r2SCAN predicts that Pt replacing Ti at the peak of the γ-surface path for a 1/3[-12-10] displacement on (10-10) in Ti (#194) (remark: not checked against measurements; this method probably overstates the magnetism) has a segregation energy at the site closest to the fault plane (negative = bound) of -0.222 eV and a minimum segregation energy among sites near the fault, negative if attractive of -0.432 eV.